Ni1 Si3 Ti3 (space group No. 12) by r²SCAN → G 83.3 GPa, E 214 GPa, lateral contraction ratio ν 0.28, volumetric mass density 4.81 g/cm^3, bulk modulus B 165 GPa, Ranganathan–Ostoja-Starzewski anisotropy index 0.36